First-principles data

At the r²SCAN level, Ge3Sn4 (#160) shows a calculated energy gap of 0.00 eV. According to HSE, InPd2Zn (#225) has a cell volume per atom of 15.9 Å³/atom. According to HSE06+D3(BJ), GaIn3Se3S (#160) (+4.5% shear, axes [1-100] and [0001]) (remark: without LO-TO splitting) has an ω_max(Γ) of 288 cm-1. According to vdW-DF, NbTaHfC3 (#156) (biaxial ε_∥ = +1.2%, (11-20) plane) has an electronic DOS in a window of about ±0.2 eV centered on the Fermi energy of 0.293 states/eV per atom. According to LDA, AgCuW10 (#71) (remark: doubtful: it includes the strain energy of another functional's geometry) has a ΔH_f of 0.39 eV atom⁻¹. According to r²SCAN, Pt2SeS (#69) has a largest normal-mode wavenumber at the simulation cell's Brillouin-zone center of 397.9 cm-1 and a formation energy referenced to the P42/mmc phases of PtS and PtSe of 23.69 meV per atom. At the WC level, Cu4As (#87) shows an electronic DOS in a window of about ±0.2 eV centered on the Fermi energy of 0.296 states/eV per atom. According to rVV10, InSbGeTe4 (R3m) (+1% biaxial strain in the (0001) plane) (remark: without LO-TO splitting) has an ω_max(Γ) of 153 cm-1. According to r²SCAN, Ag2SrGeSi (#107) has a cell volume per atom of 20.8 Å³/atom. At the GGA-PBEsol level, ZrTi3Cu4 (P4mm) (remark: doubtful) shows an electron-phonon mass enhancement parameter λ of 0.309. According to HSE06+D3(BJ), Ca2GeI6 (R-3m) has a bulk modulus B_0 of 18 GPa. At the HSE06+BSE level, GaSiO3 (#162) shows a BSE refractive index at 589 nm of 1.905. At the GGA-PBEsol level, VLuYAsO8 (#119) shows a cell volume per atom of 12.8 Å³/atom. According to LDA, AlScPAs (#160) has a calculated direct gap E_g,dir of 1.412 eV. According to SCAN, Zn2CdMgTe4 (#82) has an effective mass of electrons of 0.12 m_e. At the HSE level, GaZnRh2 (#123) shows a bulk modulus B_0 of 201 GPa.